crystal, system, method, remark, net growth per cycle of aluminum at a deposition temperature of 200 °C [atoms/nm²], net growth per cycle of ruthenium at a deposition temperature of 200 °C [atoms/nm²]
"ABC-type thermal ALD of RuAl (A = RuO4, B = Al(N(CH3)2)3, C = H2) on RuAl(100) with Al termination", "doses: 10 Pa for 2 s then 100 Pa for 10 s then 100 Pa for 10 s, with 5 s purges", a mean-field microkinetic model on optB88-vdW//rev-vdW-DF2 (worse than guessing on published processes), "this model missed its lab check; saturation is unsure, as dense layers rebuild the surface; no growth of RuAl, with solid Al2O3 favoured; that may be false, as this functional puts deposition too far uphill", 0.00, 0.00